Calculated properties

At the PBE+D3(BJ) level, Rb2K2Se3S3 in Cm shows a CBM effective mass of 0.49 m_e. At the DFT-LDA level, Sc2Ga2YN5 in I-4m2 shows a CBM effective mass of 0.81 m_e. At the DFT (PBEsol) level, BaMg2P2 in P-3m1 (+0.75% biaxial strain in the (0001) plane) shows a CBM effective mass of 0.38 m_e. According to DFT (PBEsol), K4AgAuBi2 in C2/m (under biaxial strain of +0.5% in the (100) plane) has a CBM effective mass of 0.23 m_e.